Simulation summary

NdIr₂Si₂ (I4/mmm, No. 139) was studied in DFT (r2SCAN), where its modulus of elasticity in shear equals 113 GPa, its E-modulus equals 277 GPa, its Poisson ratio (ν) equals 0.23, its mass density equals 11.4 g/cm³, its bulk modulus under hydrostatic loading equals 168 GPa and its universal anisotropy index A^U equals 0.24.
Within DFT (r2SCAN), Sr2Pd3AgSb4 (P-4m2) is found to have a modulus of elasticity in shear of 22.4 GPa, an E-modulus of 61.3 GPa, a Poisson ratio (ν) of 0.37, a mass density of 7.53 g/cm³, a bulk modulus under hydrostatic loading of 76.4 GPa and a universal anisotropy index A^U of 0.06.